wurtzite AlN containing 8.33 at.% lanthanum relative to total cations, (0001) film, -2% biaxial strain, one Al₄₄La₄N₄₈ SQS by LDA (remark: not checked against measurements) -> cell length a 3.098 Å, lattice constant c 5.107 Å
gaseous WCp2, name: bis(cyclopentadienyl)tungsten by ωB97M-V//ωB97X-D3(BJ) (remark: not checked against measurements) -> vertical ionization energy 5.81 eV, adiabatic ionization energy (AIE) 5.73 eV, EA_v 0.26 eV, adiabatic electron affinity 0.35 eV, anion vertical detachment energy 0.28 eV
reaction Ru(PhEt)(chd)* → Ru(cyclo[C(CH2CH2)CHCHCHCHCH])(chd)* + H* on Ru(10-15), PhEt: ethylbenzene, chd: 1,3-cyclohexadiene by rev-vdW-DF2 (remark: this method puts whole depositions too far uphill; a bond is so stretched that an adsorbate may be little more than its pieces) -> reaction energy at infinite separation of the adsorbed species 0.10 eV
AlH(CH₃)Cl* → AlH(CH₃)* + Cl* on the Al-terminated Al₃Ti(110) surface by rev-vdW-DF2 (remark: this method missed its lab check; the top lies below the separated reactants or products) -> activation energy from the adsorbed reactant 0.21 eV, E_a,app (from the gas-phase reactant) -1.58 eV
amorphous In-Ga-Zn oxide (In:Ga:Zn = 3:1:1), metal with the most spin at an O vacancy holding one H (charge 0; with one electron trapped on metals) by r2SCAN (remark: not checked against measurements; a learned potential made the glass; this method's Ga and In couplings were 30 to 70% too small in two measured radicals; the isotropic part lacks core polarization; such forms are almost never the stable ones; some sites may ionize in a larger cell) -> isotropic ¹¹⁵In hyperfine coupling (mean over 4 sites where that is In) 3423 MHz, minimum isotropic ¹¹⁵In hyperfine coupling constant among 4 sites where that atom is In 2420 MHz, ¹¹⁵In contact hyperfine constant (max over sites where that atom is In, N = 4) 4511 MHz, scatter (1σ) of the isotropic ¹¹⁵In hyperfine coupling (over 4 sites where that is In) 1097 MHz
a-MoO₃ surface (4.1 OH nm⁻²) representing the native oxide of molybdenum, reaction [C2H5O]* + Hf(NMe2)4 → NMe2* + [C2H5O]Hf(NMe2)3 (Hf(NMe2)4 = tetrakis(dimethylamido)hafnium) at a full inhibitor layer of ethanol (bound by EtOH + OH* → C2H5O* + H2O; 3.4 per nm²), 1.46 nm² surface unit cell by optB88-vdW//r²SCAN+rVV10 (remark: not checked against measurements; from a constrained structure, not a true saddle; its electronic state is in doubt; one patch of a glass that a learned potential made) -> barrier height measured from the adsorbed state 0.16 eV
gaseous BuPO3H2⁺, doublet, rearranged, cation of: butylphosphonic acid by ωB97X-D3(BJ) -> Hirshfeld charge q(P) 0.61 e, Hirshfeld ρ_s(P) 0.01
hydroxylated α-Al2O3(0001), with 15.3 bridging OH per nm², Ga atom (in C4H10Ga; bonded to 2 C, and to 2 O of the surface) of the adsorbed product of the step O-H* + GaEt3 → O-GaEt2* + C2H6, coverage 0.73 per nm² by HSE06 ΔSCF on r²SCAN+rVV10 geometries (remark: not checked against measurements; the product may have lower forms) -> core-level Ga 2p3/2 binding-energy shift (relative to Ga bonded to 3 C in gaseous GaEt3) -2.03 eV
clean NiSi(010) (Pnma setting, b the shortest axis), surface Si atom (bonded to 4 Ni, and to O of the adsorbate; 0.1 Å above the adsorbate-free surface's top heavy atom) beside reacted NO (split into N (on Ni and Si) and O (on Si)), areal coverage of 0.89 per square nanometer by RPBE ΔSCF on r²SCAN+rVV10 geometries (remark: its lab check passed, but had no case like this; the thin slab distorts; the surface is metastable, as it has a lower form; other products may be lower) -> Si 2p3/2 binding energy (referenced to the Fermi level, calibrated to one measured line) 99.87 eV, silicon 2p3/2 core-electron binding energy shift (ΔCEBE) from the same level in the substrate 0.19 eV
m-zirconia, point defect Si_Zr, lowest-energy structure taken separately for each charge by r2SCAN (remark: the supercell may bias an open shell's anisotropy; not checked against measurements) -> gradient of formation energy against tensile biaxial strain, (001) plane, charge -1, p-type limit (E_F at VBM) -23 meV/%, formation energy strain slope, uniaxial tension ∥ [100], q = -1, E_F − E_VBM = 0 -79 meV/%
Si(100)(2×1)-Cl, one Cl atop each dimer atom, etch step (*Si)2GeCl2 + HCl(g) → (*Si)GeCl3 + *SiH (HCl breaking the Ge-Si back bond; once the site has reacted with 1 Cl2; Ge in place of the reacting Si atom), surface unit cell of 1.18 nm² by r²SCAN+rVV10 (remark: this method missed its lab check on barriers; a lower path may exist; includes the strain of a crowded layer) -> barrier height measured from the adsorbed state 1.64 eV, E_TS relative to the separated reactants 1.38 eV, activation barrier in the reverse direction 2.11 eV
reaction Pt(CH3)3(Cp)* + H* → Pt(CH3)2(Cp)* + CH4* on Si-terminated PtSi(011) (axes b < a < c) by rev-vdW-DF2 (remark: this method missed its lab check) -> activation barrier with respect to the separately adsorbed reactants 1.00 eV